Computed values

the ethylbenzene/Ru(0001) adlayer system (1.02 nm² cell, PhEt: ethylbenzene) was studied in rev-vdW-DF2 (remark: not checked against measurements; a forced packing, past saturation), where its ΔE_ads per adsorbate (mean, 3.9 nm^-2, negative = exothermic) equals -0.61 eV.
Within rev-vdW-DF2, an adlayer of C2H4 on Ir(211) (1.09 nm² cell) (remark: lies above a mixture of thinner and denser layers in rev-vdW-DF2) is found to have a ΔE_ads per adsorbate (mean, 4.6 nm^-2, negative = exothermic) of -1.62 eV.
a layer of adsorbed NH₃ on silicon-terminated CoSi₂ (111) (1.12 nm² cell) was studied in optB88-vdW//rev-vdW-DF2 (remark: not checked against measurements), where its ΔE_ads per adsorbate (mean, 0.9 nm^-2, negative = exothermic) equals -0.84 eV and its ΔE_ads per adsorbate (mean, 3.6 nm^-2, negative = exothermic) equals -0.49 eV.
Within rev-vdW-DF2, an adlayer of AlCl on Mo(110) (1.12 nm² cell) (remark: not checked against measurements; lies above a mixture of thinner and denser layers in rev-vdW-DF2) is found to have a ΔE_ads per adsorbate (mean, 3.6 nm^-2, negative = exothermic) of -2.88 eV.
the (110) facet of CsCl-type RuSi, Ru/Si-terminated, with adsorbed CO (0.97 nm² cell) was studied in RPBE//rev-vdW-DF2 (remark: not checked against measurements; a forced packing, past saturation), where its ΔE_ads per adsorbate (mean, 13.4 nm^-2, negative = exothermic) equals -0.23 eV and its ΔE_ads per adsorbate (mean, 14.4 nm^-2, negative = exothermic) equals -0.03 eV.
NH₃/Rh(111) (1.01 nm² cell) was studied in rev-vdW-DF2, where its ΔE_ads per adsorbate (mean, 1.0 nm^-2, negative = exothermic) equals -1.14 eV, its ΔE_ads per adsorbate (mean, 2.0 nm^-2, negative = exothermic) equals -1.05 eV, its ΔE_ads per adsorbate (mean, 3.0 nm^-2, negative = exothermic) equals -0.98 eV, its ΔE_ads per adsorbate (mean, 4.0 nm^-2, negative = exothermic) equals -0.92 eV, its ΔE_ads per adsorbate (mean, 5.0 nm^-2, negative = exothermic) equals -0.78 eV and its ΔE_ads per adsorbate (mean, 6.0 nm^-2, negative = exothermic) equals -0.70 eV.
the C₆H₆* adlayer on Si–Ti-terminated C54-TiSi₂(131) (cell axes a < b < c) (1.11 nm² cell) was studied in RPBE//rev-vdW-DF2 (remark: not checked against measurements; a forced packing, past saturation), where its ΔE_ads per adsorbate (mean, 3.6 nm^-2, negative = exothermic) equals 0.57 eV.
NO/W(110) (1.14 nm² cell) was studied in optB88-vdW//rev-vdW-DF2 (remark: at best metastable in rev-vdW-DF2), where its ΔE_ads per adsorbate (mean, 0.9 nm^-2, negative = exothermic) equals -3.73 eV, its ΔE_ads per adsorbate (mean, 3.5 nm^-2, negative = exothermic) equals -3.79 eV, its ΔE_ads per adsorbate (mean, 5.3 nm^-2, negative = exothermic) equals -3.74 eV and its ΔE_ads per adsorbate (mean, 17.6 nm^-2, negative = exothermic) equals -2.07 eV.
Within optB88-vdW//rev-vdW-DF2, an adlayer of tmeda on Al/Ni-terminated NiAl(110) (0.94 nm² cell, tmeda: tetramethylethylenediamine) (remark: not checked against measurements) is found to have a ΔE_ads per adsorbate (mean, 1.1 nm^-2, negative = exothermic) of -1.57 eV and a ΔE_ads per adsorbate (mean, 2.1 nm^-2, negative = exothermic) of -1.32 eV.
NH₃/t-MoSi₂(112), Si-terminated surface (1.24 nm² cell) was studied in r²SCAN+rVV10//rev-vdW-DF2 (remark: not checked against measurements), where its ΔE_ads per adsorbate (mean, 0.8 nm^-2, negative = exothermic) equals -1.09 eV, its ΔE_ads per adsorbate (mean, 3.2 nm^-2, negative = exothermic) equals -0.72 eV and its ΔE_ads per adsorbate (mean, 4.8 nm^-2, negative = exothermic) equals -0.56 eV.
Within r²SCAN+rVV10//rev-vdW-DF2, a layer of adsorbed NH₃ on aluminum-terminated Al₃Ti (110) (1.4 nm² cell) (remark: not checked against measurements; at best metastable in rev-vdW-DF2) is found to have a ΔE_ads per adsorbate (mean, 5.7 nm^-2, negative = exothermic) of -0.52 eV.
a layer of adsorbed AlCl on aluminum-terminated RuAl (100) (1.07 nm² cell) was studied in r²SCAN+rVV10//rev-vdW-DF2 (remark: not checked against measurements), where its ΔE_ads per adsorbate (mean, 0.9 nm^-2, negative = exothermic) equals -1.57 eV, its ΔE_ads per adsorbate (mean, 3.7 nm^-2, negative = exothermic) equals -2.57 eV, its ΔE_ads per adsorbate (mean, 4.7 nm^-2, negative = exothermic) equals -2.59 eV, its ΔE_ads per adsorbate (mean, 5.6 nm^-2, negative = exothermic) equals -2.49 eV, its ΔE_ads per adsorbate (mean, 6.5 nm^-2, negative = exothermic) equals -2.46 eV and its ΔE_ads per adsorbate (mean, 8.4 nm^-2, negative = exothermic) equals -2.25 eV.
Within optB88-vdW//rev-vdW-DF2, an adlayer of NO on Si-terminated HfSi(210) (axes b < c < a) (1.07 nm² cell) (remark: not checked against measurements; at best metastable in rev-vdW-DF2) is found to have a ΔE_ads per adsorbate (mean, 7.5 nm^-2, negative = exothermic) of -2.69 eV.
Si-terminated IrSi(011) bearing a PF₃ adlayer (axes b < a < c) (1.57 nm² cell) was studied in RPBE//rev-vdW-DF2 (remark: not checked against measurements; the surface itself rearranges; at best metastable in rev-vdW-DF2; a forced packing, past saturation; lies above a mixture of thinner and denser layers in rev-vdW-DF2), where its ΔE_ads per adsorbate (mean, 5.7 nm^-2, negative = exothermic) equals 0.03 eV.
Si-terminated TiSi(210) (unit cell with b < c < a) with an adsorbed layer of CO (0.97 nm² cell) was studied in RPBE//rev-vdW-DF2 (remark: not checked against measurements), where its ΔE_ads per adsorbate (mean, 10.3 nm^-2, negative = exothermic) equals -0.61 eV and its ΔE_ads per adsorbate (mean, 13.3 nm^-2, negative = exothermic) equals -0.30 eV.